Task: estimate the PBEsol result for a neutral Cu vacancy (site 3 of 3) in Cu3Zn (C2/m) (32-atom cell, Zn-rich).
Answer: E_f 0.9 eV

Q: What does r²SCAN+rVV10 give for Sn2VMnSe8 (P-1, #2) (remark: not the ground state)?
A: The net magnetic moment μ is 0.3 μB per atom.

Task: estimate the r2SCAN result for NiCo8PdCu (Cm, #8).
Answer: computed band gap E_g 0.0 eV

Task: estimate the HSE06 result for the (11-20) surface of InCdPS (R3m, #160) (8.3 Å slab).
Answer: computed band gap E_g 2.3 eV

Task: estimate the r2SCAN result for a (100) slab of PtIr2Fe (with a thickness of about 8 Å).
Answer: net magnetic moment μ 1.0 μB per atom

Task: estimate the EAM (force field) result for Ti3Al7 (C2/m).
Answer: average volume per atom 17 Å3/atom

Q: What does r2SCAN give for a (100) slab of Mn2CaNP (~7 Å thick, indexed on the ordered crystal's axes)?
A: The net magnetic moment μ is 0.8 μB per atom.

Q: What does HSE06 give for Zn4CdO5 (I-4, #82)?
A: The computed band gap E_g is 2.0 eV.